ωB97X-D3(BJ) run on protonolysis reaction BBr3(g) + CH3SH(g) → BBr2SCH3(g) + HBr(g) finished: B-S distance (new bond in the first product) = 1.77 Å, B-S Mayer bond order (new bond in the first product) = 1.46, Hirshfeld charge on the B in the first product = 0.06 e, H-Br distance (new bond in the second product) = 1.42 Å, H-Br Mayer bond order (new bond in the second product) = 0.99